formula, space group, system, method, E_f [eV]
VSi2, P3112, "neutral Si vacancy, 27-atom cell, Si-rich", r2SCAN meta-GGA, 2.31